First-principles data

## pristine AlN(10$\bar{1}$0), surface Al atom (bonded to 3 N, and to Cl of the adsorbate; level with the adsorbate-free surface's top heavy atom; Al-N 1.79 to 1.90 Å, Al-adsorbate Cl 2.26 Å; one of 2 alike) beside the adsorbed product of the step TiCl4 → TiCl3* + Cl*, surface coverage 1.08 nm⁻²
r²SCAN on r²SCAN+rVV10 geometries results
remark: the product may have lower forms
Bader charge on Al in the ground state: 2.39 e
q$_{Bader}$(Al) with the core hole (hole charge included): 2.63 e
max–min spread in initial-state Al 2p3/2 chemical shifts among like atoms: 0.38 eV